the aqueous cleavage of the Hf-O bond of Hf(OH)3-OHf(OH)3 (a cluster model of HfO2) by OH⁻, no further explicit waters, etchant at 1 mol/L, hydrolysis by ωB97M-V/SMD//B3LYP-D4 (remark: this method missed its lab check; the metal has fewer neighbors than in many solids, so may react far more easily than its film; the metal may hold too few waters; with so few waters the separated reactants lie too high, so the etchant seems too reactive; ωB97M-V's barriers on metals are below measured ones; forms with a further bridge, which can be much lower, were left out) -> contribution of the gas-phase electronic energy to Δ‡G at T = 25 °C 112.9 kJ/mol, contribution of implicit solvation to the free energy of activation at 25 °C -25.7 kJ/mol, zero-point energy contribution to the Gibbs free energy of activation at 25 °C 5.2 kJ/mol, ΔH_therm contribution to ΔG‡(25 °C) -6.0 kJ/mol, entropic component of the activation free energy (−TΔS, 25 °C) 13.3 kJ/mol
SiC (P6_3mc), substitutional B on the Si site at the (4,1) stacking fault on the (0001) plane, 4H polytype, Zhdanov notation read toward the Si face, charge state -1, relative to its bulk h site on the lower-energy side of the polar fault by r²SCAN (VASP) (remark: not checked against measurements; uncertain by about 0.005 eV from the potential step across the fault) -> relative energy of the site with local cubic stacking 0.3 Å from the fault midplane on the cation-face side -0.014 eV, site energy E_site in cubic (ABC) stacking at a distance of 2.2 Å from the central plane of the fault in the anion-face direction 0.048 eV, relative energy of the site with local hexagonal stacking 2.8 Å from the fault midplane on the cation-face side -0.054 eV, site energy E_site in cubic (ABC) stacking at a distance of 4.7 Å from the central plane of the fault in the anion-face direction 0.106 eV, site energy E_site in cubic (ABC) stacking at a distance of 9.8 Å from the central plane of the fault in the anion-face direction 0.107 eV
O vacancy in a stack of monoclinic HfO2(001) sandwiched between TaN(001) electrodes, 3-fold Hf-coordinated site in m-HfO2, 4.6 Å from the electrode's outermost plane at interface 2, 7.5×10¹³ cm⁻² by r2SCAN meta-GGA (remark: one site in one model; unstable Bader basins) -> number of electrons the electrode gains from the defect, from Bader analysis -0.01
Si(110), with one H on each top Si atom, etch step (*Si)(*SiH)2SiH + CF2(g) → (*SiH)2SiH-CF2-*Si (CF2 inserting into the Si-Si back bond), 1.25 nm² cell by HSE06-D3(BJ)//r²SCAN+rVV10 with a ωB97M-V cluster correction (remark: not checked against measurements) -> reactant adsorption energy (negative if bound) -0.13 eV, ΔE (separated reactants → product) -1.13 eV
amorphous In-Zn-O with In:Zn = 1:3, In atom (bonded to 5 O; to 6 O without the defect; 2.62 Å from the defect) at an O vacancy (charge 0; the missing O was bonded to 2 In and 2 Zn; nearest metals Zn at 1.6 Å, In at 2.0 Å, Zn at 2.2 Å, In at 2.6 Å and Zn at 2.7 Å) by HSE06 on r²SCAN geometries (remark: such values missed their lab check, which had only other elements; a learned potential made the glass; it may ionize in a larger cell) -> ¹¹⁵In quadrupolar coupling constant C_Q 333 MHz
the reaction SiH2N(C(CH3)(NCH(CH3)2))(CH(CH3)2)* → SiHN(C(CH3)(NCH(CH3)2))(CH(CH3)2)* + H* on Cu(111) by harmonic transition-state theory on optB88-vdW//rev-vdW-DF2 (remark: the same calculation in rev-vdW-DF2 missed its lab check on barriers) -> log10(kf/s⁻¹) at 200 °C 7.5, log10(kf/s⁻¹) at 300 °C 8.5, log10(kf/s⁻¹) at 400 °C 9.2, log₁₀(k_−1/s⁻¹), reverse step, per site with θ = 1 for each reacting adsorbate, T = 300 °C 11.2
clean alpha-Al2O3 (0001), ordered monolayer of the phosphonic acid C6H6F9O3P (R-PO(OH)2 → RPO3H* + H*, R = 1H,1H,2H,2H-perfluorohexyl, H* on a surface anion), 3.41 molecules/nm², 2 per cell by r²SCAN+rVV10 on rev-vdW-DF2 geometries (remark: not checked against measurements; protons moved, so the layer isn't quite the equation's product; includes a rearrangement of the surface) -> ΔE_rxn per molecule (vs uncoated surface + gas, negative if favourable) -4.33 eV
tetragonal PbTiO3 (P4mm), interstitial N by r2SCAN meta-GGA (remark: this charge state isn't settled) -> Q_Bader(N), q = +3 0.40 e, Q_Bader(N), q = 0 -0.46 e, Q_Bader(N), q = -1 -0.75 e, Q_Bader(N), q = -3 -1.38 e